Q: What does r²SCAN give for WMoN [R3m] (remark: doubtful: it includes the strain energy of another functional's geometry)?
A: The formation energy from the elements is -0.2 eV atom⁻¹.

Task: estimate the GGA-PBE result for MnVP [No. 129].
Answer: formation energy from the elements -0.7 eV atom⁻¹